Computed values

compound; space group; case; theory; remark; strain along the (100) plane normal [%]
Sn3AgAu3; Cm, #8; under biaxial strain of +1% in the (100) plane; r²SCAN; -; -1.321
HgCl2; Pnma, #62; under biaxial strain of +1.5% in the (100) plane; HSE06+D3; -; -0.741
Ga2V6C; I4/mmm, #139; under biaxial strain of -0.75% in the (100) plane; r²SCAN; doubtful: the cells may differ in a second way, such as a distortion that only some of them made, so their differences needn't come from the stated change; 1.763